formula, symmetry, functional, bulk modulus K [GPa]
F₁₃Hf₂Na₅, "C2/m, #12", r²SCAN, 52